Calculated properties

## gas-phase dissociative electron attachment e⁻ + SiH2MeCl → SiHMeCl⁻ + H
CCSD(T)//ωB97X-D3(BJ) results
remark: not checked against measurements
thermochemical threshold energy at 0 K: 2.29 eV

## the gas-phase dissociative ionization e⁻ + SbS → Sb + S⁺ + 2 e⁻
B2GP-PLYP-D3(BJ)//ωB97X-D3(BJ) results
remark: not checked against measurements
thermochemical threshold energy at 0 K: 13.85 eV